formula; system; functional; remark; bond length O-H [Å]; bond length O-Zn [Å]; bond length O-Si (to the adsorbate) [Å]
hydroxylated wurtzite ZnO(0001) (5.6 bridging OH/nm²); "surface O atom (bonded to H and Zn, and to Si of the adsorbate; 0.6 Å above the adsorbate-free surface's top heavy atom) beside intact adsorbed trisilylamine, coverage = 0.92/nm2"; r2SCAN+rVV10; "the slab has an unscreened polarization field; at best metastable, as a reacted form is lower; a bond of the surface opens"; 0.97; 2.06; 1.77